Calculated properties

SiH(NMe2)3 adsorbed on bare GaN(10-10), coverage 1.01 per nm², reacted: split into SiC4H13N2 (on Ga and N) and C2H6N (on Ga), 1 Si-N bond opened by rev-vdW-DF2//r2SCAN+rVV10 (remark: not checked against measurements; other products may be lower) => reactive adsorption energy E_ads vs. gas-phase adsorbate (more negative = stronger binding) -3.01 eV
SiH₂Cl₂ on a fluorinated rutile GeO₂(110) slab with 5.6 terminal and 5.6 bridging F per square nanometre, coverage 0.93 per nm², reacted: split into SiHFCl2 (with F from the surface, unbound) and H (on Ge), 1 Si-H bond opened by HSE06-D3//r2SCAN+rVV10 (remark: not checked against measurements; depends on the slab's thickness; other products may be lower) => reactive adsorption energy E_ads vs. gas-phase adsorbate (more negative = stronger binding) -1.32 eV
MoF6 adsorbed on bare β-Si3N4(0001), coverage 0.67 per nm², reacted: split into MoF3 (on N) and 3 × F (on Si), 3 Mo-F bonds opened by HSE06-D3//r2SCAN+rVV10 (remark: not checked against measurements; the surface is metastable, as it has a lower form; other products may be lower) => reactive adsorption energy E_ads vs. gas-phase adsorbate (more negative = stronger binding) -7.74 eV
trisilylamine adsorbed on Ge(100)-(2×1), with one Cl on each dimer atom, coverage 0.78 per nm², reacted: split into Si3NH8Cl (with Cl from the surface, unbound) and H (on Ge), 1 Si-H bond opened by rev-vdW-DF2//r2SCAN+rVV10 (remark: not checked against measurements; other products may be lower) => reactive adsorption energy E_ads vs. gas-phase adsorbate (more negative = stronger binding) -0.77 eV
EtSH adsorbed on bare amorphous HfO2, coverage 0.84 per nm², reacted: split into C2H5S (on Hf) and H (on O), 1 S-H bond opened by ωB97M-V//r2SCAN+rVV10 (remark: not checked against measurements; one small patch, and a learned potential made the glass; other products may be lower) => reactive adsorption energy E_ads vs. gas-phase adsorbate (more negative = stronger binding) -2.18 eV
F₂ adsorbed on Si(111) with monolayer CH₃ termination of the top Si atoms, coverage 0.87 per nm², reacted: split into CH3F (with CH3 from the surface, unbound) and F (on Si), 1 F-F bond opened by RPBE-D3//r2SCAN+rVV10 (remark: not checked against measurements) => reactive adsorption energy E_ads vs. gas-phase adsorbate (more negative = stronger binding) -5.65 eV